Computed values

compound  symmetry  case  functional  remark  distance between the Ru-Ru neighbours that the load stretches most (at 7% shear strain) [Å]  distance between the Ru-Ru neighbours that the load stretches most (at 10.5% shear strain) [Å]  distance between the Ru-Ru neighbours that the load stretches most (at 14% shear strain) [Å]  distance between the Ru-Ru neighbours that the load stretches most (at 17.5% shear strain) [Å]  distance between the Ru-Ru neighbours that the load stretches most (at 21% shear strain) [Å]  distance between the Ru-Ru neighbours that the load stretches most (at 21.9% shear strain) [Å]
cubic Ru  Fm-3m  in shear on (001) along [100], other stresses relaxed  DFT-r2SCAN  past the first instability in r2SCAN  2.782  2.844  2.909  2.977  3.051  3.071